DFT results

Calculations on ZrN in P63/mmc (started as P63mc) with DFT-PBEsol yield a density of states within about 0.4 eV of the Fermi level of 0.350 states/eV per atom and an energy relative to the NiAs type structure of 0.450 meV/atom.

With rev-vdW-DF2, we obtain for Si3C2Ge in P3m1 (remark: doubtful: the average over energy may be far from the value at the Fermi level itself, and can even change the other way) a density of states within about 0.4 eV of the Fermi level of 0.224 states/eV per atom.

Calculations on Mn2GaAlSn2 in P4mm (AFM, alternating (110) planes) with LAK yield a density of states within about 0.4 eV of the Fermi level of 0.474 states/eV per atom and a largest spin moment on one atom of 3.360 μB.

Calculations on TiMoN2 in P-3m1 (P-3m1 ordered phase, 25% dissimilar pairs) with DFT-PBEsol yield a density of states within about 0.4 eV of the Fermi level of 0.336 states/eV per atom and an energy relative to the Cc order of 0.394 meV/atom.

With DFT-PBE, we obtain for In5GaSb6 in C2/m (at 0.5 GPa) a density of states within about 0.4 eV of the Fermi level of 0.549 states/eV per atom.

With rSCAN, we obtain for W3MoB8 in P3m1 a density of states within about 0.4 eV of the Fermi level of 0.270 states/eV per atom.

Calculations on AlTaSe4 in P-6m2 with DFT (LDA) (remark: doubtful) yield a density of states within about 0.4 eV of the Fermi level of 0.687 states/eV per atom.

Calculations on MgY in P-6m2 with DFT (r2SCAN) yield a density of states within about 0.4 eV of the Fermi level of 1.067 states/eV per atom, a shear modulus (Hill average) of 9.43 GPa, a Young's modulus (Hill average) of 25.97 GPa, an energy relative to the CsCl type structure of 191.5 meV/atom, a Poisson's ratio (Hill average) of 0.377 and a longitudinal speed of sound in a polycrystal of 3.823 km/s. Experimentally, MgY (Pm-3m) has a shear modulus of 26.8 GPa (Voigt average from measured stiffnesses).

With TPSS, we obtain for WMoSe2Te2 in Pm (uniaxial strain ε = +2% along [100]) a density of states within about 0.4 eV of the Fermi level of 0.322 states/eV per atom.

Calculations on TiVSi4 in P2/c (-2% uniaxial strain along [100]) with DFT (r2SCAN) yield a density of states within about 0.4 eV of the Fermi level of 0.351 states/eV per atom, an energy relative to the unstrained cell of 4.125 meV/atom and a uniaxial stress, positive in tension of -5.144 GPa.

With DFT-PBEsol, we obtain for Fe3PtNi8 in Pmmm a density of states within about 0.4 eV of the Fermi level of 0.890 states/eV per atom, a spin polarisation near the Fermi level of -54.95 % and a largest spin moment on one atom of 2.873 μB.

Calculations on Rh6B2Sn5 in P-62m (+1.6% uniaxial strain along [11-20]) with PBEsol+SOC yield a density of states within about 0.4 eV of the Fermi level of 0.313 states/eV per atom.

Calculations on HfTi5N6 in C2/m (+0.8% uniaxial strain along [100]) with DFT-PBEsol yield a density of states within about 0.4 eV of the Fermi level of 0.399 states/eV per atom, an energy relative to the unstrained cell of 0.809 meV/atom and a uniaxial stress, positive in tension of 3.617 GPa.

Calculations on Au2Ni2Pd2InGe in P3m1 (at 1.5 GPa) with DFT-PBEsol (remark: doubtful) yield a density of states within about 0.4 eV of the Fermi level of 0.772 states/eV per atom.

Calculations on Al3B3N4Sb2 in P3m1 with PBE+D3(BJ) (remark: doubtful) yield a density of states within about 0.4 eV of the Fermi level of 0.169 states/eV per atom.

Calculations on Hf3TiNb2N6 in P-3m1 ((0001) plane strained biaxially by -0.75%) with DFT (r2SCAN) yield a density of states within about 0.4 eV of the Fermi level of 0.353 states/eV per atom, an energy relative to the unstrained cell of 2.000 meV/atom and a mean in-plane stress, positive in tension of -3.852 GPa.

Calculations on W3HfSe6Te2 in Pmm2 with PBE+D3(BJ) yield a density of states within about 0.4 eV of the Fermi level of 0.308 states/eV per atom.

Calculations on WMoAl10 in P312 with DFT-PBE yield a density of states within about 0.4 eV of the Fermi level of 0.193 states/eV per atom.

Calculations on TiTaNbN3 in C2/m with DFT (r2SCAN) yield a density of states within about 0.4 eV of the Fermi level of 0.422 states/eV per atom and an energy relative to the Imm2 order of 2.979 meV/atom.

Calculations on TaMoN2 in P-6 (+2% uniaxial strain along [11-20]) with DFT-PBEsol yield a density of states within about 0.4 eV of the Fermi level of 0.456 states/eV per atom, an energy relative to the unstrained cell of 3.898 meV/atom and a uniaxial stress, positive in tension of 5.783 GPa.

With DFT-PBEsol, we obtain for Ru5Cu2Al7 in P4/mmm ((001) plane strained biaxially by +0.8%) (remark: doubtful: the average over energy may be far from the value at the Fermi level itself, and can even change the other way) a density of states within about 0.4 eV of the Fermi level of 0.481 states/eV per atom.

With WC, we obtain for Nb8CN7 in P-3m1 a density of states within about 0.4 eV of the Fermi level of 0.273 states/eV per atom.

With DFT-PBEsol, we obtain for HfNbO4 in P21/c (remark: doubtful) a density of states within about 0.4 eV of the Fermi level of 0.506 states/eV per atom.

Calculations on Ba3Sn2RuO9 in P-3m1 with DFT (r2SCAN) (remark: doubtful) yield a density of states within about 0.4 eV of the Fermi level of 0.205 states/eV per atom and a spin polarisation near the Fermi level of -97.45 %.

With DFT (r2SCAN), we obtain for EuOs4Sb12 in Im-3 a density of states within about 0.4 eV of the Fermi level of 0.526 states/eV per atom, a spin polarisation near the Fermi level of 29.33 % and a largest spin moment on one atom of 6.864 μB.

Calculations on CsW2N6 in Fd-3m with DFT (r2SCAN) yield a density of states within about 0.4 eV of the Fermi level of 0.985 states/eV per atom.

With revTPSS, we obtain for Mo3ReS8 in Imm2 a density of states within about 0.4 eV of the Fermi level of 0.238 states/eV per atom.

With DFT-PBE, we obtain for La3BiAl2O9 in P4/mmm (remark: doubtful) a density of states within about 0.4 eV of the Fermi level of 0.314 states/eV per atom.

Calculations on CrTiNbN3 in P3m1 with DFT-PBE yield a density of states within about 0.4 eV of the Fermi level of 0.388 states/eV per atom, a spin polarisation near the Fermi level of -7.34 % and a largest spin moment on one atom of 2.613 μB.

Calculations on TiMoTe4 in P-3m1 ((0001) plane strained biaxially by -3%) with DFT (LDA) yield a density of states within about 0.4 eV of the Fermi level of 0.543 states/eV per atom.

With DFT-PBEsol, we obtain for spinel Ni3S4 a density of states within about 0.4 eV of the Fermi level of 0.577 states/eV per atom.

Calculations on Mn3GaN in Pm-3m (no spin) with DFT-PBEsol yield a density of states within about 0.4 eV of the Fermi level of 1.386 states/eV per atom and an energy relative to the ferromagnetic start of 103.8 meV per Mn atom.